Calculated properties

Compound	System	Method	Remark	net N gain per ALD cycle at a substrate temperature of 400 °C [atoms/nm²]	net Ta gain per ALD cycle at a substrate temperature of 400 °C [atoms/nm²]
thermal ALD of TaN on N-terminated ε-TaN(10-11) from TaI5, then NH3	doses: 10 Pa for 2 s then 100 Pa for 10 s, with 5 s purges	a mean-field microkinetic model on rev-vdW-DF2 (worse than guessing on published processes)	this model missed its lab check; the model lacks some of a nitride's states, so a lack of growth may be false; by-products leave only because the model's crowding weakens their binding; self-limited growth; the amount may depend on the film's assumed reach	4.2	3.7